Simulation summary

Q: What does GGA-PBEsol give for Ca substituting for K in CsKO2 in C2/c (1 in 8)?
A: The net spin moment of the cell is 1 μB and the largest spin moment on one atom is 0.038 μB.

Q: What does MS1 give for monoclinic Sn2Ge2AsO7 in Cm (far configuration)?
A: The net spin moment of the cell is 2 μB and the largest spin moment on one atom is 0.432 μB.

Q: What does r2SCAN meta-GGA give for Se incorporated on the Te sublattice (Se_Te) (site 3 of 4) in hexagonal Mo3VTe8 in P-6m2 (substituted fraction x = 1/24)?
A: The net spin moment of the cell is 3 μB and the largest spin moment on one atom is 1.232 μB.

Task: estimate the r2SCAN meta-GGA result for Mn incorporated on the Cu sublattice (MnCu) in stannite-type Cu2CdSiTe4 (substituted fraction x = 1/8) (remark: doubtful: the moment doesn't fit the electron count, so bands are partly filled on this k-mesh).
Answer: net spin moment of the cell 4.368 μB and largest spin moment on one atom 4.152 μB

Task: estimate the GGA-PBEsol result for a neutral native O interstitial (O_i) in triclinic Ag3MnP2O8 in P-1 (supercell of 42 atoms) (remark: doubtful: the run may have ended in a false, metastable or unconverged electronic or spin state).
Answer: net spin moment of the cell 14 μB

Q: What does r2SCAN+D3(BJ) give for Ag incorporated on the Na sublattice (AgNa) (site 1 of 2) in weberite-type Na2Te2O7 (substituted fraction x = 1/8)?
A: The net spin moment of the cell is 0.000 μB and the largest spin moment on one atom is 0.000 μB.

Task: estimate the DFT-LDA result for W incorporated on the Ta sublattice (WTa) in rhombohedral Ba3Ta2O8 in R-3m (substituted fraction x = 1/4).
Answer: net spin moment of the cell 0.907 μB and largest spin moment on one atom 0.520 μB

Q: What does mBEEF give for Hg substituting for Ag (8-fold site) in Ag2ZnAlF7 in Imma (1 in 8)?
A: The net spin moment of the cell is 1 μB and the largest spin moment on one atom is 0.515 μB.

Q: What does r2SCAN+rVV10 give for Sc incorporated on the Mo sublattice (ScMo) (site 3 of 4) in monoclinic WMo4S8Se2 in Cm (substituted fraction x = 1/12) (remark: doubtful)?
A: The net spin moment of the cell is 0.200 μB and the largest spin moment on one atom is 0.046 μB.

Q: What does r2SCAN+D4 give for a neutral native Na interstitial (Na_i) in elpasolite Cs2NaSbCl6 (supercell of 30 atoms)?
A: The net spin moment of the cell is 1 μB and the largest spin moment on one atom is 0.370 μB.

Q: What does GGA-PBEsol give for Y incorporated on the Ba sublattice (YBa) (site 1 of 3) in hexagonal perovskite Ba5Ta4O15 (substituted fraction x = 1/5) (remark: doubtful)?
A: The net spin moment of the cell is 0.243 μB and the largest spin moment on one atom is 0.048 μB.

Task: estimate the r2SCAN meta-GGA result for Ge incorporated on the S sublattice (GeS) in cooperite (PtS) (substituted fraction x = 1/16).
Answer: net spin moment of the cell 1.998 μB and largest spin moment on one atom 0.200 μB